Simulation summary

formula & symmetry & theory & result \\
\hline
CaCe(BO3)2 & R-3 & r2SCAN shifted to the HSE06 gap & onset of direct absorption at 1 per μm 3.67 eV; calculated onset above band gap 0.02 eV; onset of direct absorption at 10 per μm 3.97 eV; direct absorption at 589 nm 0.00 per μm; efficiency of an ideal solar cell 0.5 μm thick by direct absorption 0.7 % \\
Y$_{6}$As$_{2}$P$_{3}$Te & C2/m, No. 12 & r2SCAN & calculated band gap 0.0 eV \\
La$_{2}$Ni$_{4}$BiSb$_{3}$ (lanthanum nickel bismuth antimonide) & P$\bar{4}$m2, No. 115 & r2SCAN & interband ε2 (3 eV) 11; interband ε2 (5 eV) 11 \\
C$_{5}$H$_{16}$CrN$_{2}$O$_{4}$ & P$\bar{1}$, No. 2 & r2SCAN+rVV10 & electron density of states mass 15 m_e; effective density of conduction states at 300 K 1.4e+21 per cm³; distance to the next conduction band 0.00 eV; hole mass 20 m_e; hole density of states mass 17 m_e; effective density of valence states at 300 K 1.7e+21 per cm³ \\
CsNa$_{2}$P (cesium sodium phosphide) & Pmmn, No. 59 & HSE06 & calculated least direct gap 1.07 eV; calculated band gap with spin-orbit coupling 0.98 eV \\
LaBrCl$_{2}$ & P2$_{1}$/m, No. 11 & r2SCAN+rVV10 shifted to the HSE06 gap & refractive index at 589 nm (along a) 1.94; refractive index at 589 nm (perpendicular to the ab plane) 1.98; refractive index at 589 nm (along b) 2.00 \\
Ce-Pd-In compound Ce$_{6}$Pd$_{12}$In$_{5}$ & P6$_{3}$/mcm, No. 193 & r2SCAN & formation energy -0.8 eV per atom \\
Ag-Au-Ga compound Ag$_{2}$Au$_{2}$Ga & Cmcm, No. 63 & r2SCAN & interband ε2 (3 eV) 6.8; interband ε2 (5 eV) 4.3 \\
monoclinic ScPaS4 & C2/m & r2SCAN+rVV10 & field gradient Vzz (Sc) 1.44 ×10²¹ V/m²; field gradient's asymmetry (Sc) 0.06; quadrupole coupling size (Sc) 7.66 MHz; highest NQR line (Sc) 1.64 MHz; field gradient Vzz (Pa) 25.9 ×10²¹ V/m²; field gradient's asymmetry (Pa) 0.29 \\
Ag-Au-Al compound Ag$_{12}$Au$_{6}$Al & R$\bar{3}$, No. 148 & r2SCAN & states at Fermi level with spin-orbit coupling 0.31 per eV per atom \\
Ba$_{4}$GaSbO$_{8}$ & Cmmm, No. 65 & r2SCAN & distance to the next valence band 0.00 eV \\
Sc-Ti-Zn-Al compound ScTiZnAl & I$\bar{4}$m2, No. 119 & r2SCAN & quadrupole coupling size (Ti) 10.9 MHz; highest NQR line (Ti) 2.34 MHz; field gradient Vzz (Zn) -2.74 ×10²¹ V/m²; field gradient's asymmetry (Zn) 0.07; quadrupole coupling size (Zn) 8.10 MHz; highest NQR line (Zn) 2.43 MHz \\